With r²SCAN + spin-orbit coupling, we obtain for LiRa$_4$Sb$_3$O$_{12}$ in Im-3m a valence split off energy of 0.023 eV, a valence spin splitting of 0.00 meV, a valence spin splitting coefficient α of 0.00 eV Å, a conduction spin splitting of 0.00 meV and a conduction spin splitting coefficient α of 0.00 eV Å.
Calculations on Tl2PuCl6 in C2/m with r²SCAN+rVV10 yield a sizes of spin moments (with spin-orbit coupling, Pu) of 3.66 μB and a net spin moment (with spin-orbit coupling) of 3.85 μB per formula unit.
With r²SCAN+rVV10, we obtain for C$_6$H$_5$ClN$_6$ in Pc an electrons per atom (filled shells, C 2p) of 2.3, a band centre from the valence band top (filled shells, C 2p) of -5.26 eV, an electrons per atom (filled shells, H 1s) of 0.6, a band centre from the valence band top (filled shells, H 1s) of -6.58 eV, an electrons per atom (filled shells, N 2p) of 3.5 and a band centre from the valence band top (filled shells, N 2p) of -4.13 eV.
With r²SCAN, we obtain for Cs$_3$PbZn$_2$F$_9$ in P-3m1 a mean electron effective mass of 0.54 m_e.
Calculations on TlPr(SeO$_3$)$_2$ in C2/c with r²SCAN yield a formation energy of -1.7 eV/atom.
With r²SCAN+U+rVV10, we obtain for MgMnI$_4$ in R-3m a volume of 34 Å³/atom.
Calculations on Cs$_2$Ni$_3$Te$_4$ in Fmmm with r²SCAN+rVV10 yield a hole mass (along b) of 0.58 m_e, a hole mass (along a) of 0.59 m_e and a hole mass (along c) of 22 m_e.
Calculations on Ta$_7$V$_6$ in R-3m with r²SCAN yield a states at Fermi level with spin-orbit coupling of 0.99 per eV per atom and a cohesive energy with spin-orbit coupling of 6.25 eV/atom.